First-principles data

We ran LDA on r2SCAN+rVV10 geometries on a free-standing (001) slab of antipolar orthorhombic (Pbca) ZrO<sub>2</sub> with 6 cation layers (planes indexed using lattice constants 10.1, 5.3, 5.1 Å, after adsorption of 5 H<sub>2</sub>O on each face of the 53 Å² cell) (remark: the same calculation in r2SCAN+rVV10 missed its lab check; the bare film is only metastable) and found that its total-energy change on adsorption per H<sub>2</sub>O added to the pristine slab (negative if stabilizing) is -1.859 eV.